Simulation summary

the reaction MoHCp(CO)3* + O* → MoHCp(CO)2* + CO2* on Mo(110) precovered with 11.4 O per nm² (1.75 nm² cell) was studied in r²SCAN+rVV10//rev-vdW-DF2 (remark: the same calculation in rev-vdW-DF2 missed its lab check on clean surfaces' barriers; a bond is so stretched that an adsorbate may be little more than its pieces; it may split as it lands; the layer rearranges into a lower form than its reference; the layer has a lower arrangement that the search missed; the barrier may be far too high, as the path may not begin at the reactant's lowest pose; the layer rearranges into a higher form than its reference, and a lower one may exist), where its E_a relative to separately adsorbed reactants equals 2.92 eV. the reaction RhCl(CO)2* + B* → Rh(CO)2* + BCl* on Rh(211) precovered with 10.3 B per nm² (1.07 nm² cell) was studied in r²SCAN+rVV10//rev-vdW-DF2 (remark: the same calculation in rev-vdW-DF2 missed its lab check on clean surfaces' barriers; it may split as it lands; the surface itself rearranges; the slab's lower magnetic state isn't used), where its E_a relative to separately adsorbed reactants equals 1.11 eV. Within r²SCAN+rVV10//rev-vdW-DF2, the reaction Ru(cymene)(tmm)* + O* → Ru(CH2C(CH)CH2)(cymene)* + OH* on Ru(0001) precovered with 7.5 O per nm² (1.59 nm² cell, cymene: p-cymene, tmm: trimethylenemethane) (remark: the same calculation in rev-vdW-DF2 missed its lab check on clean surfaces' barriers) is found to have an E_a relative to separately adsorbed reactants of 0.89 eV.